[DFT-PBEsol] O8 Pb1 Si3 (C2): ρ = 3.776 g/cc, mean distance to the closest neighbouring atom = 1.664 Å, length of lattice vector a = 7.101 Å, unit-cell edge length b = 7.049 Å, unit-cell parameter c = 7.371 Å, β angle of the conventional unit cell = 90.76 °
[DFT-PBEsol] cubic perovskite PbSnO3 (Pm-3m), +1% uniaxial strain along [001]: ρ = 9.128 g/cc, mean distance to the closest neighbouring atom = 2.206 Å, distance from tin to the closest atom in its first coordination shell = 2.033 Å, largest Sn–ligand distance in the first coordination shell = 2.058 Å, strain averaged over the two transverse directions = -0.245 % [experiment: unstrained PbSnO3 (phase not stated): density = 8.1 g/cm³]
[DFT-PBEsol] Ga2AlAs3 (P63mc): ρ = 4.752 g/cc, mean distance to the closest neighbouring atom = 2.452 Å, length of lattice vector a = 3.998 Å, unit-cell parameter c = 19.75 Å, average of the 4 shortest interatomic distances from the As site = 2.455 Å
[DFT-PBE] Mg1 Te3 Zn2 (P3m1): ρ = 4.802 g/cc, mean distance to the closest neighbouring atom = 2.702 Å, length of lattice vector a = 4.423 Å, unit-cell parameter c = 21.96 Å, average of the 4 shortest interatomic distances from the Te site = 2.722 Å
[DFT-PBEsol] ZrHfPd2Si4 (Pm): ρ = 7.775 g/cc, mean distance to the closest neighbouring atom = 2.500 Å, length of lattice vector a = 4.919 Å, unit-cell edge length b = 3.726 Å, unit-cell parameter c = 6.932 Å, β angle of the conventional unit cell = 90.20 °
[DFT-r2SCAN] Ag1 Hf2 In1 O6 (I-42m): ρ = 8.933 g/cc, mean distance to the closest neighbouring atom = 2.136 Å, length of lattice vector a = 5.555 Å, unit-cell parameter c = 8.139 Å, average of the 6 shortest interatomic distances from the Hf site = 2.068 Å
[DFT-PBE] Mn3 Ni1 (Pm-3m) (remark: not the ground state): ρ = 8.681 g/cc, mean distance to the closest neighbouring atom = 2.473 Å, length of lattice vector a = 3.497 Å, average of the 12 shortest interatomic distances from the Mn site = 2.473 Å
[DFT-PBE] C1 N3 Ru2 Ta2 (P3m1): ρ = 11.06 g/cc, mean distance to the closest neighbouring atom = 2.044 Å, length of lattice vector a = 3.130 Å, unit-cell parameter c = 10.93 Å, average of the 6 shortest interatomic distances from the Ru site = 2.378 Å
[DFT-PBE] SnH2 (Fm-3m): ρ = 5.136 g/cc, mean distance to the closest neighbouring atom = 2.332 Å, length of lattice vector a = 5.385 Å, average of the 8 shortest interatomic distances from the Sn site = 2.332 Å
[PBE+D3(BJ)] Zn3S2Se (C222): ρ = 5.100 g/cc, mean distance to the closest neighbouring atom = 2.385 Å, length of lattice vector a = 3.781 Å, unit-cell edge length b = 6.658 Å, unit-cell parameter c = 8.775 Å, average of the 2 shortest interatomic distances from the Zn site = 2.372 Å
[DFT (LDA)] Cu2 Ni1 (Fm-3m): ρ = 8.208 g/cc, mean distance to the closest neighbouring atom = 2.303 Å, length of lattice vector a = 5.317 Å, average of the 4 shortest interatomic distances from the Cu site = 2.303 Å
[DFT-PBEsol] Nb1 O6 Sn1 Sr2 (P4/m): ρ = 5.951 g/cc, mean distance to the closest neighbouring atom = 2.132 Å, length of lattice vector a = 5.720 Å, unit-cell parameter c = 4.118 Å, average of the 6 shortest interatomic distances from the Nb site = 2.018 Å
[DFT-PBE] Ag1 Co1 Si2 (Pmn21): ρ = 6.495 g/cc, mean distance to the closest neighbouring atom = 2.365 Å, average of the 10 shortest interatomic distances from the Ag site = 2.699 Å
[DFT-PBEsol] Ag6 Br3 N1 (Fm-3m): ρ = 7.018 g/cc, mean distance to the closest neighbouring atom = 2.432 Å, length of lattice vector a = 9.483 Å, mean distance between the Ag site and its first-shell neighbors = 2.143 Å
[DFT-PBE] Hf1 N2 Ti1 (P-3m1): ρ = 9.474 g/cc, mean distance to the closest neighbouring atom = 2.217 Å, length of lattice vector a = 3.078 Å, unit-cell parameter c = 5.432 Å, average of the 6 shortest interatomic distances from the Ti site = 2.197 Å
[DFT-PBEsol] copper (Fm-3m): ρ = 9.395 g/cc, mean distance to the closest neighbouring atom = 2.514 Å, length of lattice vector a = 3.555 Å, average of the 12 shortest interatomic distances from the Cu site = 2.514 Å [experiment: density = 8960 kg/m³ (at STP), a = 3.608 Å (fcc, 293 K)]